Calculated properties

- RuMo3Si8 in Cmmm, neutral Si vacancy (next to 3 Mo, 1 Ru and 4 Si), 24-atom cell: PBEsol average DOS within approximately ±0.4 eV of the Fermi level 0.425 states/eV per atom
- NaAu2CdGe2 in Imm2, (100) surface, 6.4 Å film: PBE WF 3.93 eV
- SnCuO2 in #99, two-dimensional structure, thickness of 4 layers: r2SCAN+D3(BJ) energy of cleavage 0.34 J/m2
- LiNbO3-type MgSiO3(11-20), 9.7 Å slab: PBEsol+D3(BJ) (remark: doubtful: it includes the strain energy of another functional's geometry) γ_surf 2.21 J/m2